Computed values

LiMg2ScSe4 [P2/m] by r2SCAN + spin-orbit coupling -> SOC-induced valence-band spin splitting 0.00 meV, valence-band spin-splitting coefficient α 0.00 eV Å, spin splitting of the conduction band 0.00 meV, spin-splitting coefficient αCB 0.00 eV Å
YZnCl5 [C2/c] by r2SCAN + spin-orbit coupling -> SOC-induced valence-band spin splitting 0.00 meV, valence-band spin-splitting coefficient α 0.00 eV Å, spin splitting of the conduction band 0.00 meV, spin-splitting coefficient αCB 0.00 eV Å
C11H14Cl3NO6 [P2_1] by r2SCAN + spin-orbit coupling -> SOC-induced valence-band spin splitting 4 meV, spin splitting of the conduction band 0.00 meV
CaBiTi(PO4)3 [R3c] by r2SCAN + spin-orbit coupling -> SOC-induced valence-band spin splitting 7 meV, valence-band spin-splitting coefficient α 0.13 eV Å, spin splitting of the conduction band 0.00 meV
Cu2MgSiSe4 [I-42m] by r2SCAN + spin-orbit coupling -> SOC-induced valence-band spin splitting 0.00 meV, valence-band spin-splitting coefficient α 0.06 eV Å, spin splitting of the conduction band 0.00 meV
Cs3CaHg2F9 [P-3m1] by r2SCAN + spin-orbit coupling -> SOC-induced valence-band spin splitting 0.00 meV, valence-band spin-splitting coefficient α 0.00 eV Å, spin splitting of the conduction band 0.00 meV, spin-splitting coefficient αCB 0.00 eV Å
LiAlB2O5 [C2/c] by r2SCAN + spin-orbit coupling -> SOC-induced valence-band spin splitting 0.00 meV, valence-band spin-splitting coefficient α 0.00 eV Å, spin splitting of the conduction band 0.00 meV, spin-splitting coefficient αCB 0.00 eV Å
LiHAt [C2/m] by r2SCAN + spin-orbit coupling -> SOC-induced valence-band spin splitting 0.00 meV, valence-band spin-splitting coefficient α 0.00 eV Å, spin splitting of the conduction band 0.00 meV, spin-splitting coefficient αCB 0.00 eV Å
Cs2KNa2ReO6 [C2/m] by r2SCAN + spin-orbit coupling -> SOC-induced valence-band spin splitting 0.00 meV, valence-band spin-splitting coefficient α 0.00 eV Å, spin splitting of the conduction band 0.00 meV, spin-splitting coefficient αCB 0.00 eV Å
α-tungsten hexachloride by r2SCAN + spin-orbit coupling -> SOC-induced valence-band spin splitting 0.00 meV, valence-band spin-splitting coefficient α 0.00 eV Å, spin splitting of the conduction band 0.00 meV, spin-splitting coefficient αCB 0.00 eV Å
Ca4SiP4 [P4_2/nmc] by r2SCAN + spin-orbit coupling -> SOC-induced valence-band spin splitting 0.00 meV, valence-band spin-splitting coefficient α 0.00 eV Å, spin splitting of the conduction band 0.00 meV, spin-splitting coefficient αCB 0.00 eV Å
C12H16N6O2 [C2/c] by r2SCAN + spin-orbit coupling -> SOC-induced valence-band spin splitting 0.00 meV, valence-band spin-splitting coefficient α 0.00 eV Å, spin splitting of the conduction band 0.00 meV, spin-splitting coefficient αCB 0.00 eV Å
La3AuSnS7 [P6_3] by r2SCAN + spin-orbit coupling -> SOC-induced valence-band spin splitting 99 meV, valence-band spin-splitting coefficient α 0.48 eV Å, spin splitting of the conduction band 8 meV
C10H17N3PbS2 [P-1] by r2SCAN + spin-orbit coupling -> SOC-induced valence-band spin splitting 0.00 meV, valence-band spin-splitting coefficient α 0.00 eV Å, spin splitting of the conduction band 0.00 meV, spin-splitting coefficient αCB 0.00 eV Å
LaBiO3 [R-3] by r2SCAN + spin-orbit coupling -> SOC-induced valence-band spin splitting 0.00 meV, valence-band spin-splitting coefficient α 0.00 eV Å, spin splitting of the conduction band 0.00 meV, spin-splitting coefficient αCB 0.00 eV Å
scandium carbonate (Sc2(CO3)3) [I2_13] by r2SCAN + spin-orbit coupling -> SOC-induced valence-band spin splitting 1 meV, spin splitting of the conduction band 1 meV
LaHBr2 [P63/mmc] by r2SCAN + spin-orbit coupling -> SOC-induced valence-band spin splitting 0.00 meV, valence-band spin-splitting coefficient α 0.00 eV Å, spin splitting of the conduction band 0.00 meV, spin-splitting coefficient αCB 0.00 eV Å
ordered Ge0.4375Si0.5625 [Pm] by r2SCAN + spin-orbit coupling -> SOC-induced valence-band spin splitting 0.00 meV, spin splitting of the conduction band 1 meV
Cs3Rb2AuBi2 [R-3m] by r2SCAN + spin-orbit coupling -> SOC-induced valence-band spin splitting 0.00 meV, valence-band spin-splitting coefficient α 0.00 eV Å, spin splitting of the conduction band 0.00 meV, spin-splitting coefficient αCB 0.00 eV Å
magnesium chromate (MgCrO4) [C2/m] by r2SCAN + spin-orbit coupling -> SOC-induced valence-band spin splitting 0.00 meV, valence-band spin-splitting coefficient α 0.00 eV Å, spin splitting of the conduction band 0.00 meV, spin-splitting coefficient αCB 0.00 eV Å
Na3Sr3BiSb2 [P-62m] by r2SCAN + spin-orbit coupling -> SOC-induced valence-band spin splitting 0.00 meV, spin splitting of the conduction band 0.00 meV
C6H10O5 [P21] by r2SCAN + spin-orbit coupling -> SOC-induced valence-band spin splitting 0.00 meV, spin splitting of the conduction band 0.00 meV
TaON [C2/m] by r2SCAN + spin-orbit coupling -> SOC-induced valence-band spin splitting 0.00 meV, valence-band spin-splitting coefficient α 0.00 eV Å, spin splitting of the conduction band 0.00 meV, spin-splitting coefficient αCB 0.00 eV Å
ThNBr [P4/nmm] by r2SCAN + spin-orbit coupling -> SOC-induced valence-band spin splitting 0.00 meV, valence-band spin-splitting coefficient α 0.00 eV Å, spin splitting of the conduction band 0.00 meV, spin-splitting coefficient αCB 0.00 eV Å
Rb2CaCd2O4 [C2/m] by r2SCAN + spin-orbit coupling -> SOC-induced valence-band spin splitting 0.00 meV, valence-band spin-splitting coefficient α 0.00 eV Å, spin splitting of the conduction band 0.00 meV, spin-splitting coefficient αCB 0.00 eV Å
Cs3KCd2Pb2 [Pm] by r2SCAN + spin-orbit coupling -> SOC-induced valence-band spin splitting 49 meV, spin splitting of the conduction band 43 meV, spin-splitting coefficient αCB 0.66 eV Å
In2SBr [C2/m] by r2SCAN + spin-orbit coupling -> SOC-induced valence-band spin splitting 0.00 meV, valence-band spin-splitting coefficient α 0.00 eV Å, spin splitting of the conduction band 0.00 meV, spin-splitting coefficient αCB 0.00 eV Å
cubic yttrium hydride oxide [F-43m] by r2SCAN + spin-orbit coupling -> SOC-induced valence-band spin splitting 0.00 meV, spin splitting of the conduction band 0.00 meV
AsPO5 [P2_12_12_1] by r2SCAN + spin-orbit coupling -> SOC-induced valence-band spin splitting 0.00 meV, spin splitting of the conduction band 0.00 meV
lutetium thiophosphate (LuPS4) [P2_1/c] by r2SCAN + spin-orbit coupling -> SOC-induced valence-band spin splitting 0.00 meV, valence-band spin-splitting coefficient α 0.00 eV Å, spin splitting of the conduction band 0.00 meV, spin-splitting coefficient αCB 0.00 eV Å
LiAlI4 [I-4] by r2SCAN + spin-orbit coupling -> SOC-induced valence-band spin splitting 0.00 meV, valence-band spin-splitting coefficient α 0.07 eV Å, spin splitting of the conduction band 0.00 meV
barium hexafluoronickelate(IV) (BaNiF6) [R-3m] by r2SCAN + spin-orbit coupling -> SOC-induced valence-band spin splitting 0.00 meV, valence-band spin-splitting coefficient α 0.00 eV Å, spin splitting of the conduction band 0.00 meV, spin-splitting coefficient αCB 0.00 eV Å